* tetragonal MnPa4O10 (I4/m): DFT-r2SCAN d ln M/d ln V 0.34, inverse volume compressibility 196 GPa
* orthorhombic Mg2Rh2In (Immm): DFT-r2SCAN plasma energy ħω_p 4.49 eV, Fermi velocity v_F (rms) 6.75 ×10⁵ m/s, resistivity–mean free path product (ρλ) 17.4 ×10⁻¹⁶ Ω m², min. plasma freq. 3.84 eV, Drude plasma energy (maximum over directions) 5.39 eV, best-axis ρλ 12.9 ×10⁻¹⁶ Ω m²
* orthorhombic BaCaCdP2 (Cmc2_1): r²SCAN+rVV10 average partial charge on barium by Bader partitioning 1.34 e, average partial charge on calcium by Bader partitioning 1.41 e, average partial charge on cadmium by Bader partitioning 0.34 e, average partial charge on phosphorus by Bader partitioning -1.55 e
* orthorhombic BaCuSbSe3 (Pbam): r²SCAN+SOC VB spin splitting 0.00 meV, spin-splitting coefficient α_VB 0.00 eV Å, conduction-band spin splitting 0.00 meV, spin-splitting coefficient α for conduction electrons 0.00 eV Å
* monoclinic SbPO4 (P2_1/m): r²SCAN+rVV10 n(Sb 5s) per atom summed over filled states 1.7, Sb 5s-band center vs. VBM (occupied states) -5.55 eV, n(Sb 5p) per atom summed over filled states 1.4, Sb 5p-band center vs. VBM (occupied states) -4.38 eV, n(P 3p) per atom summed over filled states 1.1, P 3p-band center vs. VBM (occupied states) -5.67 eV
* K3B6O10Cl (R3m): DFT-r2SCAN band gap pressure coefficient 57.7 meV/GPa, theoretical ∂E_g/∂(ln V) -3.10 eV, theoretical direct-gap volume deformation potential a_V -3.10 eV, inverse volume compressibility 53.7 GPa
* monoclinic MgAgGa3 (P2_1/m): DFT-r2SCAN spectral position of the reflectivity minimum 580 nm, R_min at the reflectivity dip 74 %
* La2Zn3AlGe4 (P-4m2): DFT-r2SCAN enthalpy of formation -0.47 eV/atom
* FeRu2Al3 (P4/mmm): DFT-r2SCAN largest on-site spin moment (sphere-integrated) 2.56 Bohr magnetons
* orthorhombic CuTiSn2S5 (Cmc2_1): r²SCAN+rVV10 enthalpy of formation -0.76 eV/atom
* tetragonal Mg2CoRh5B2 (P4/mbm): DFT-r2SCAN Rh–B nearest-neighbor distance 2.13 Å, Co–Rh nearest-neighbor distance 2.56 Å, Mg–B nearest-neighbor distance 2.60 Å
* hexagonal Zr3V2Ge3 (P6_3/mcm): DFT-r2SCAN net spin moment 0.00 Bohr magnetons per atom
* orthorhombic La2PtZn3 (Pmm2): DFT-r2SCAN theoretical E_g 0.00 eV
* monoclinic SrMg3In (P2_1/m): DFT-r2SCAN n(In 5s) per atom summed over filled states 1.7, occupied In 5s band centre relative to E_F -5.67 eV, n(In 5p) per atom summed over filled states 3.9, occupied In 5p band centre relative to E_F -1.90 eV
* orthorhombic LaCrOS2 (Pnma): DFT-r2SCAN m_h* along b 0.75 mₑ, hole effective mass along [001] 0.83 mₑ, hole effective mass along the a axis 4.9 mₑ
* monoclinic Mg4PdAu5 (C2/m): DFT-r2SCAN Mg–Au nearest-neighbor distance 2.70 Å, Mg–Pd nearest-neighbor distance 2.77 Å, Pd–Au nearest-neighbor distance 2.82 Å